Computed values

Formula & Space group & System & Theory & Lowest optical phonon frequency at Γ (imaginary shown as negative) [cm^-1] \\
\hline
CoNi$_3$ intermetallic & #139 & - & PET-OMat-S (machine-learned potential) & 207.6 \\
KCd2InSe4 & I-42m & +1% biaxial strain in the (001) plane & r2SCAN & 42.12 \\